At the r²SCAN+rVV10 level, a tungsten atom occupying a chromium lattice site (site 2 of 2) in ScAgCr2O8 [I-4m2] (1 out of 6) shows a calculated width of the largest electronic gap close to E_F of 0.513 eV and a calculated E_LUMO − E_HOMO of 0.513 eV.